Calculated properties

Pb8Se5STe2 in F222
functional: PET-OMat-S (machine-learned potential)
formation energy: -0.5 eV/atom

β-ZrSi in Cmcm, (100) surface, 5.6 Å film
functional: HSE06
work function: 3.9 eV

NaO in Immm, (010) surface, 12.1 Å film
functional: rev-vdW-DF2
electron affinity: 2.7 eV

Ti6CoGa2 in P-62m, neutral hydrogen at an interstitial site (H_{i}), periodic cell with 27 atoms
functional: vdW-DF3-opt1
density of states within about 0.4 eV of the Fermi level: 1.144 states/eV per atom

platinum ditelluride in C2/m, gallium at the platinum position (Ga_{Pt}), substituted fraction x = 1/12
functional: vdW-DF2
density of states within about 0.4 eV of the Fermi level: 0.336 states/eV per atom

AgH3NBr(0 1 0) in P2_1/m, film thickness 11.8 Å
functional: HISS
computed band gap: 4.3 eV

Mn2Rh3Sb in P-3m1, (10-10) surface, 11.3 Å film
functional: r2SCAN
surface energy: 1.8 J/m2

GaAlN2 in Cm
functional: PBEsol+D3
remark: doubtful: it includes the strain energy of another functional's geometry
formation energy: -1.0 eV/atom